DFT results

We ran MACE-MPA-0 (machine-learned potential) on Cd2Mn3SSe4 (space group R3m) (remark: not the ground state; without LO-TO splitting) and found that its top zone-centre optical mode is 274 1/cm. When Fe2Ni2Ga (space group R-3m) is calculated with GGA-PBEsol, the V/N is 11.3 A^3/atom. We ran HSE on TiCo2ZnGe2 (space group P-3m1) (with the lattice vectors of ScCo2ZnGe2) and found that its electronic density of states near the Fermi level (within about 0.2 eV) is 0.396 states/eV per atom. We ran GGA-PBEsol on Cd6PtAg (space group Amm2) (remark: doubtful: it relaxed to a cell whose proportions differ from the given one's by over 8%) and found that its electronic density of states near the Fermi level (within about 0.2 eV) is 0.307 states/eV per atom. We ran r²SCAN on MgCdSe2 (space group P-4m2) (+1.5% biaxial strain in the (100) plane) and found that its unit cell dimension c is 12.22 Å, its D_calc is 4.371 g/cm³, its average nearest-neighbor distance is 2.617 Å, its min. Mg–1NN distance is 2.585 Å, its largest Mg–ligand distance in the first coordination shell is 2.607 Å and its relative change in the (100) interplanar spacing is -1.365 %. When BeCuGe2As4 (space group I-42m) is calculated with PET-OMat-S (machine-learned potential) (remark: without LO-TO splitting), the top zone-centre optical mode is 509 1/cm. When InSbS4 (space group I-4) is calculated with HLE17 (remark: doubtful), the mh* (harmonic average over directions) is 1.557 m₀. When tetragonal SiS2 (space group I-42d) (+0.8% biaxial strain in the (100) plane) is calculated with r²SCAN, the strain energy is 0.626 meV per atom and the mean in-plane normal stress in the tension-positive convention is 0.625 GPa. We ran GGA-PBEsol on Fe5W3 (space group R32) and found that its formation energy is 0.07 eV per atom. We ran MACE-MPA-0 (machine-learned potential) on TiCoRuCu (space group F-43m) and found that its formation energy is -0.11 eV per atom. When In2Al2As3Sb (space group R3m) is calculated with HSE, the V/N is 27.1 A^3/atom. When Sc3PTe2 (space group I4/mmm) (with the lattice vectors of In3PTe2) is calculated with HSE, the theoretical Eg is 0.00 eV. We ran rVV10 on TiSnS3Se (space group Pm) (remark: without LO-TO splitting) and found that its top zone-centre optical mode is 315 1/cm. We ran GGA-PBEsol on BiAlPAs (space group Cc) and found that its average of the 4 shortest interatomic distances from the Bi site is 2.813 Å. When WTlOBr4 (space group C2/m) (biaxially strained by +1.6% in the (100) plane, cell otherwise fixed) is calculated with rVV10, the lowest optical-branch frequency at the BZ center (negative for an imaginary mode) is -57.82 1/cm. When W3Pt (space group P2/m) is calculated with r²SCAN, the V/N is 15.8 A^3/atom.